C10H14N3O8P (P-1)
functional: r2SCAN+rVV10
nearest neighbours (H–O): 0.98 Å
nearest neighbours (C–H): 1.08 Å
nearest neighbours (O–N): 1.23 Å
nearest neighbours (C–O): 1.24 Å
nearest neighbours (C–C): 1.37 Å
nearest neighbours (C–P): 1.78 Å

Ba4Rh3C5 (C2/m)
functional: r2SCAN meta-GGA
nearest neighbours (C–C): 1.28 Å
nearest neighbours (Rh–C): 1.96 Å
nearest neighbours (Ba–C): 2.89 Å

Sc3Co2Zn (P4/mmm)
functional: r2SCAN meta-GGA
nearest neighbours (Sc–Co): 2.70 Å
nearest neighbours (Sc–Zn): 2.90 Å

Hf2Mn2Al (P4/mbm)
functional: r2SCAN meta-GGA
nearest neighbours (Mn–Mn): 2.55 Å
nearest neighbours (Hf–Mn): 2.68 Å
nearest neighbours (Mn–Al): 2.71 Å

orthorhombic InPt2RhY3Zn2 (Amm2, #38)
functional: r2SCAN meta-GGA
nearest neighbours (Rh–Zn): 2.63 Å
nearest neighbours (Rh–In): 2.70 Å
nearest neighbours (Y–Rh): 2.76 Å
nearest neighbours (Pt–Zn): 2.79 Å
nearest neighbours (Y–Pt): 2.91 Å

trigonal OSc6 (P-31m, #162)
functional: r2SCAN meta-GGA
nearest neighbours (Sc–O): 2.25 Å

cubic AgAlMgZn (F-43m, #216)
functional: r2SCAN meta-GGA
nearest neighbours (Ag–Al): 2.78 Å
nearest neighbours (Mg–Ag): 2.78 Å
nearest neighbours (Mg–Zn): 2.78 Å

orthorhombic In4La5Pt2 (Pbam, #55)
functional: r2SCAN meta-GGA
nearest neighbours (La–Pt): 2.99 Å
nearest neighbours (Pt–In): 3.00 Å
nearest neighbours (La–In): 3.39 Å

monoclinic AlAu2Zn (C2/m, #12)
functional: r2SCAN meta-GGA
nearest neighbours (Au–Al): 2.71 Å
nearest neighbours (Zn–Zn): 2.73 Å

AlB2-type CaGa2
functional: r2SCAN meta-GGA
nearest neighbours (Ga–Ga): 2.45 Å
nearest neighbours (Ca–Ga): 3.29 Å

RuPdGa2 (Fm-3m)
functional: r2SCAN meta-GGA
nearest neighbours (Pd–Ga): 2.62 Å
nearest neighbours (Ru–Ga): 2.62 Å

tetragonal Pd2V3 (I4/mmm, #139)
functional: r2SCAN meta-GGA
nearest neighbours (V–V): 2.56 Å
nearest neighbours (V–Pd): 2.62 Å

C5H9DyN2O8 (C2221)
functional: r2SCAN+rVV10
nearest neighbours (N–H): 1.02 Å
nearest neighbours (H–C): 1.09 Å
nearest neighbours (C–O): 1.25 Å
nearest neighbours (Dy–O): 2.28 Å

cubic H6Sr2Tc (Fm-3m, #225)
functional: r2SCAN meta-GGA
nearest neighbours (Tc–H): 1.78 Å
nearest neighbours (Sr–H): 2.72 Å

Sr3Br5Cl (P2/m)
functional: r2SCAN+rVV10
nearest neighbours (Sr–Cl): 2.86 Å
nearest neighbours (Sr–Br): 3.02 Å

trigonal AuPdSb2 (P-3m1, #164)
functional: r2SCAN meta-GGA
nearest neighbours (Pd–Sb): 2.77 Å
nearest neighbours (Pd–Au): 2.79 Å